First-principles data

At the r2SCAN+U+rVV10 shifted to the HSE06 gap level, CoLiCl3 (P2_1/m, #11) shows a lowest photon energy with direct absorption coefficient α_dir ≥ 1 μm⁻¹ of 4.65 eV, a computed excess of the optical onset over the energy gap of 0.10 eV, a lowest photon energy with direct absorption coefficient α_dir ≥ 10 μm⁻¹ of 4.82 eV, a 589 nm absorption coefficient due to k-conserving transitions of 0.00 per μm and a η_max of an ideal 0.5 μm thick solar cell (direct transitions only) of 0.0 %.